Calculated properties

| formula | symmetry | system | theory | result | observed |
|---|---|---|---|---|---|
| La₃S₂Se | P3̄m1 | - | PET-OMAD-S (machine-learned potential) | mean atomic volume 25.5 Å^3/atom | - |
| Na2AuCoO4 | Cm | +1.5% biaxial strain in the (100) plane, other dimensions held | r2SCAN | net spin moment 0.00 μB per atom | - |
| Hf₄N | Pm3̄m | - | SCAN+rVV10 | computed band-gap energy 0.00 eV | - |
| rubidium tribromide | P1̄ | - | LDA | enthalpy of formation -1.27 eV atom⁻¹ | RbBr3 (Pnma): formation enthalpy = -100 kcal/mol (298 K) |
| MgScTa | I4mm | - | PBEsol | lowest optical phonon frequency at Γ (imaginary shown as negative) 141.8 cm^-1; phonon-induced electrical resistivity parallel to the basal plane at room temperature 42.74 μΩ·cm; phonon resistivity ρ_ph parallel to c at room temperature 78.08 μΩ·cm; EPC constant λ 0.401; average distance an electron travels between collisions at room temperature 7.698 nm | - |
| As₂GaInO₈ | Immm | - | HISS | conduction-band effective mass 0.29 m0 | - |
| HfN₄NbTi₂ | P3m1 | - | PBEsol | enthalpy of formation -1.67 eV atom⁻¹ | - |
| AuGaS₂ | I4̄2m | - | r2SCAN | mean atomic volume 23.9 Å^3/atom | - |